MoWTaP3 in #156; PBE; near-Fermi-level density of states (DOS, window half-width ≈ 0.4 eV) 0.407 states/eV per atom
CrB-type NiB; r2SCAN+rVV10; near-Fermi-level density of states (DOS, window half-width ≈ 0.4 eV) 0.287 states/eV per atom
Hf4C3N in #221; PBE; near-Fermi-level density of states (DOS, window half-width ≈ 0.4 eV) 0.176 states/eV per atom; excess enthalpy over a mechanical mixture of Fm-3m HfN and Fm-3m HfC -58.02 meV/atom
Sn4AgAuPd4 in #6, Sn-site Sb (Sb_Sn) (site 3 of 4), with 25% antimony; LDA; near-Fermi-level density of states (DOS, window half-width ≈ 0.4 eV) 0.313 states/eV per atom
AlAuTe2 in #160, Al-site Pb (Pb_Al), on 1 of 7 sublattice sites; revPBE; near-Fermi-level density of states (DOS, window half-width ≈ 0.4 eV) 0.162 states/eV per atom
ordered Ta0.4Nb0.6N in #187, neutral Nb-on-Ta antisite (Nb_Ta), supercell of 40 atoms; r2SCAN; near-Fermi-level density of states (DOS, window half-width ≈ 0.4 eV) 0.076 states/eV per atom
1T-TiSe2, neutral Se vacancy defect (Vac_Se), supercell of 27 atoms; PBE+D3(BJ); near-Fermi-level density of states (DOS, window half-width ≈ 0.4 eV) 0.410 states/eV per atom
AlTiO3 in #161; vdW-DF-C09; near-Fermi-level density of states (DOS, window half-width ≈ 0.4 eV) 0.495 states/eV per atom; spin polarization near EF 92.24 %; maximum spin magnetic moment on a single atom 0.890 μB
RhThSi3 in #107, Si-site Al (Al_Si) (4-fold site), on 1 of 15 sublattice sites; r2SCAN; near-Fermi-level density of states (DOS, window half-width ≈ 0.4 eV) 0.340 states/eV per atom
Ta2HfSi6 in #21, neutral Ta vacancy defect (Vac_Ta), supercell of 36 atoms; r2SCAN; near-Fermi-level density of states (DOS, window half-width ≈ 0.4 eV) 0.267 states/eV per atom
GeFe2O4 in Fd-3m, neutral Ge vacancy, 28-atom cell; PBEsol (remark: doubtful); near-Fermi-level density of states (DOS, window half-width ≈ 0.4 eV) 0.658 states/eV per atom; cell spin magnetic moment 32.78 μB
rock salt YSe in #225, Se-site Te (Te_Se), on 1 of 16 sublattice sites; r2SCAN; near-Fermi-level density of states (DOS, window half-width ≈ 0.4 eV) 0.500 states/eV per atom
FeAl3Co4 in #229, neutral Fe vacancy defect (Vac_Fe), supercell of 32 atoms; PBE (remark: doubtful: the average over energy may be far from the value at the Fermi level itself, and can even change the other way); near-Fermi-level density of states (DOS, window half-width ≈ 0.4 eV) 0.590 states/eV per atom; spin polarization near EF 9.59 %
ordered W0.75Mo0.25Se0.75Te1.25 in #6, Se-site As (As_Se) (site 1 of 3), on 1 of 6 sublattice sites; r2SCAN+rVV10; near-Fermi-level density of states (DOS, window half-width ≈ 0.4 eV) 0.270 states/eV per atom
Al4Zr3C6 in R-3m, P substituting for C (next to 6 Zr), 4.17% P; PBEsol; near-Fermi-level density of states (DOS, window half-width ≈ 0.4 eV) 0.151 states/eV per atom
Pd2SrGe2 in #139, Pd-site Au (Au_Pd), on 1 of 10 sublattice sites; r2SCAN; near-Fermi-level density of states (DOS, window half-width ≈ 0.4 eV) 0.494 states/eV per atom
MoNbS2Se2 in #187, S-site Cl (Cl_S), on 1 of 8 sublattice sites; r2SCAN+D3(BJ); near-Fermi-level density of states (DOS, window half-width ≈ 0.4 eV) 0.301 states/eV per atom
AuPtBa2As2 in #187, neutral Au vacancy defect (Vac_Au), supercell of 24 atoms; PW91 (remark: doubtful); near-Fermi-level density of states (DOS, window half-width ≈ 0.4 eV) 0.427 states/eV per atom
ordered Ta0.5Nb0.5Ru in #123, Ta-site Zr (Zr_Ta), on 1 of 8 sublattice sites; r2SCAN; near-Fermi-level density of states (DOS, window half-width ≈ 0.4 eV) 0.794 states/eV per atom
Mn2NH in #166, neutral N vacancy defect (Vac_N), supercell of 28 atoms; PBEsol; near-Fermi-level density of states (DOS, window half-width ≈ 0.4 eV) 0.683 states/eV per atom; spin polarization near EF -2.78 %; cell spin magnetic moment 27.03 μB; maximum spin magnetic moment on a single atom 1.985 μB
WTaN2 in #26, N-site C (C_N) (next to 4 Ta and 2 W), with 25% carbon; AM05; near-Fermi-level density of states (DOS, window half-width ≈ 0.4 eV) 0.244 states/eV per atom
D024 Pd3Hf, Hf-site Ta (Ta_Hf) (site 1 of 2), with 25% tantalum; r2SCAN; near-Fermi-level density of states (DOS, window half-width ≈ 0.4 eV) 0.285 states/eV per atom
TiThB4 in #65, neutral Ti vacancy defect (Vac_Ti), supercell of 24 atoms; r2SCAN; near-Fermi-level density of states (DOS, window half-width ≈ 0.4 eV) 0.315 states/eV per atom
Pt2Pd4GeSi2 in Amm2, Fe substituting for Pt (4-fold site), 1 in 8; r2SCAN; near-Fermi-level density of states (DOS, window half-width ≈ 0.4 eV) 0.237 states/eV per atom; spin polarization near EF -12.29 %; cell spin magnetic moment 2.257 μB; maximum spin magnetic moment on a single atom 2.268 μB